Compound	Symmetry	System	Functional	Remark	Result
HfNbGe2	Imm2, orthorhombic	-	PBEsol+DMFT	-	largest persistent d-electron local moment in the paramagnet 0.147 μ_B; largest unscreened (instantaneous) d-shell local moment 1.752 μ_B; QP mass enhancement 1.061
Zr3Ti3Ge2P	P-62m	-	PBEsol+DMFT	-	largest persistent d-electron local moment in the paramagnet 0.093 μ_B; largest unscreened (instantaneous) d-shell local moment 1.630 μ_B; QP mass enhancement 1.096
PdNiTe4	P2/m, monoclinic	sheared by +4.5% between the [001] and [010] axes	PBEsol+DMFT	-	largest persistent d-electron local moment in the paramagnet 0.082 μ_B; largest unscreened (instantaneous) d-shell local moment 1.012 μ_B; QP mass enhancement 1.091
Co2Ni3Cu	P4/mmm, tetragonal	-	PBEsol+DMFT	-	largest persistent d-electron local moment in the paramagnet 1.116 μ_B; largest unscreened (instantaneous) d-shell local moment 1.694 μ_B; QP mass enhancement 2.579
CoMnCr4Se8	F-43m	-	PBEsol+DMFT	not the ground state	largest persistent d-electron local moment in the paramagnet 4.727 μ_B; largest unscreened (instantaneous) d-shell local moment 4.758 μ_B
FeVF6	Fm-3m, cubic	lattice fixed to that of FeNbF6	PBEsol+DMFT	-	largest persistent d-electron local moment in the paramagnet 4.865 μ_B; largest unscreened (instantaneous) d-shell local moment 4.878 μ_B
Ca2Ni4B4ON	Cmmm	-	PBEsol+DMFT	-	largest persistent d-electron local moment in the paramagnet 0.039 μ_B; largest unscreened (instantaneous) d-shell local moment 1.043 μ_B; QP mass enhancement 1.156
ZrMn2As2	I4/mmm, tetragonal	-	PBEsol+DMFT	-	largest persistent d-electron local moment in the paramagnet 2.871 μ_B; largest unscreened (instantaneous) d-shell local moment 3.204 μ_B
W3Ti	Pm-3n	-	PBEsol+DMFT	-	largest persistent d-electron local moment in the paramagnet 0.209 μ_B; largest unscreened (instantaneous) d-shell local moment 1.581 μ_B; QP mass enhancement 1.091
Mn2W	I4/mmm	-	PBEsol+DMFT	-	largest persistent d-electron local moment in the paramagnet 1.814 μ_B; largest unscreened (instantaneous) d-shell local moment 2.622 μ_B; QP mass enhancement 3.951
Ta3NbSb4O4	P1, triclinic	-	PBEsol+DMFT	-	largest persistent d-electron local moment in the paramagnet 0.118 μ_B; largest unscreened (instantaneous) d-shell local moment 1.625 μ_B; QP mass enhancement 1.028
ε-Ti2N	P42/mnm, tetragonal	-	PBEsol+DMFT	-	largest persistent d-electron local moment in the paramagnet 0.080 μ_B; largest unscreened (instantaneous) d-shell local moment 1.562 μ_B; QP mass enhancement 1.182
W3Nb	Pm-3n	-	PBEsol+DMFT	-	largest persistent d-electron local moment in the paramagnet 0.089 μ_B; largest unscreened (instantaneous) d-shell local moment 1.709 μ_B; QP mass enhancement 1.028
MnGaSn	I4mm, tetragonal	-	PBEsol+DMFT	-	largest persistent d-electron local moment in the paramagnet 3.078 μ_B; largest unscreened (instantaneous) d-shell local moment 3.331 μ_B
LaTiBN	P4/nmm, tetragonal	-	PBEsol+DMFT	-	largest persistent d-electron local moment in the paramagnet 0.574 μ_B; largest unscreened (instantaneous) d-shell local moment 1.707 μ_B; QP mass enhancement 1.452
Co3Ag3O4	R-3m, rhombohedral	-	PBEsol+DMFT	not the ground state	largest persistent d-electron local moment in the paramagnet 2.686 μ_B; largest unscreened (instantaneous) d-shell local moment 2.751 μ_B